Computed values

film of SbI3 (0001) [R-3] on Sb2Te2Se (0001) [R-3m] by r2SCAN+rVV10 with HSE06 band edges -> band offset VBM(SbI3) − VBM(Sb2Te2Se) -1.52 eV, band offset CBM(SbI3) − CBM(Sb2Te2Se) 0.462 eV
I4/mmm Sr4P2O(001) on Fm-3m MgO(100) by r2SCAN+rVV10 with HSE06 band edges -> band offset VBM(Sr4P2O) − VBM(MgO) 2.77 eV, band offset CBM(Sr4P2O) − CBM(MgO) -2.02 eV
film of CuInS2 (110) [I-42d] on TbNiSb (110) [F-43m] by r2SCAN+rVV10 with HSE06 band edges (remark: 4f levels left out) -> band offset VBM(CuInS2) − VBM(TbNiSb) -0.745 eV, band offset CBM(CuInS2) − CBM(TbNiSb) -0.00444 eV
film of ZrO2 (101) [P42/nmc] on CaSc2O4 (100) [Pnma] by r2SCAN+rVV10 with HSE06 band edges -> band offset VBM(ZrO2) − VBM(CaSc2O4) -1.15 eV, band offset CBM(ZrO2) − CBM(CaSc2O4) -0.650 eV
R-3m RbHoO2(0001) on P63/mmc InSe(0001) by r2SCAN+rVV10 with HSE06 band edges (remark: 4f levels left out) -> band offset VBM(RbHoO2) − VBM(InSe) 0.757 eV, band offset CBM(RbHoO2) − CBM(InSe) 4.70 eV
film of Bi2Se3O10 (110) [C2/c] on BaS (100) [Fm-3m] by r2SCAN+rVV10 with HSE06 band edges -> band offset VBM(Bi2Se3O10) − VBM(BaS) -1.93 eV, band offset CBM(Bi2Se3O10) − CBM(BaS) -0.306 eV
film of ZnSe (110) [F-43m] on SrTa4O11 (11-20) [P6322] by r2SCAN+rVV10 with HSE06 band edges -> band offset VBM(ZnSe) − VBM(SrTa4O11) 2.01 eV, band offset CBM(ZnSe) − CBM(SrTa4O11) -0.558 eV
film of InSb (110) [F-43m] on CdS (110) [F-43m] by r2SCAN+rVV10 with HSE06 band edges -> band offset VBM(InSb) − VBM(CdS) 1.55 eV, band offset CBM(InSb) − CBM(CdS) -0.474 eV
film of Bi2Se3 (0001) [R-3m] on InSe (0001) [R3m] by r2SCAN+rVV10 with HSE06 band edges -> band offset VBM(Bi2Se3) − VBM(InSe) -0.101 eV, band offset CBM(Bi2Se3) − CBM(InSe) -1.00 eV
film of CsS (101) [Immm] on InAs (110) [F-43m], lattice match 2 by r2SCAN+rVV10 with HSE06 band edges -> band offset VBM(CsS) − VBM(InAs) 0.742 eV, band offset CBM(CsS) − CBM(InAs) 3.15 eV
Cc Cu2GeSe3(010) on Fm-3m CdF2(110) by r2SCAN+rVV10 with HSE06 band edges -> band offset VBM(Cu2GeSe3) − VBM(CdF2) 4.55 eV, band offset CBM(Cu2GeSe3) − CBM(CdF2) -0.196 eV
film of AlInP2 (112) [P-4m2] [zincblende (110)] on CuGaS2 (101) [I-42d], lattice match 2 by r2SCAN+rVV10 with HSE06 band edges -> band offset VBM(AlInP2) − VBM(CuGaS2) -0.0993 eV, band offset CBM(AlInP2) − CBM(CuGaS2) -0.0961 eV